Sn2Si8GeC [Cm]; DFT-r2SCAN; mean distance from C to its nearest neighbour: 1.922 Å; mean distance from Ge to its nearest neighbour: 2.325 Å
Mg2B2C [C2/m]; DFT-PBEsol; mean distance from C to its nearest neighbour: 1.417 Å; mean distance from B to its nearest neighbour: 1.417 Å